DFT results

DFT-r2SCAN run on reduced-density amorphous InGaZnO4 (ρ = 4.75 g cm⁻³), 12 O atoms (those within 4 Å of the defect) at an O vacancy holding one H (charge -1; as H on metal; the missing O was bonded to 3 In; nearest metals In at 2.0 Å, In at 2.2 Å, In at 2.3 Å, Ga at 3.2 Å and Zn at 3.6 Å) (remark: not checked against measurements; a learned potential made the glass; it may ionize in a larger cell; metals trap two of the electrons, and in HSE06 such forms are almost never as stable as charge +1; without the cell's charged background, about 0.2 eV higher per unit of positive charge) finished: average initial-state O 1s BE shift vs. the same atoms in the defect-free cell = -0.09 eV